Calculated properties

Q: What does r²SCAN+rVV10 give for a surface Hf atom (bonded to 3 O and 4 F, and to O of the adsorbate; 2.2 Å below the adsorbate-free surface's top heavy atom) beside intact adsorbed RuO4 on fluorinated monoclinic HfO2(-111), with 18.3 F per nm² (coverage 0.76 per nm²) (remark: the surface is metastable, as it has a lower form; a bond of the surface opens)?
A: The shortest bond length Hf-O is 1.96 Å, the longest bond length Hf-O is 2.28 Å, the shortest bond length Hf-F is 2.05 Å, the longest bond length Hf-F is 2.37 Å and the bond length Hf-O (to the adsorbate) is 2.33 Å.